Compound, Functional, Remark, Local spin moment on Ho [μ_B], experimental value
hcp Ho, PBE0, 4f moments left out, 0.39, "ordered moment = 9.5 μB (hexagonal, for Ho, neutron diffraction)"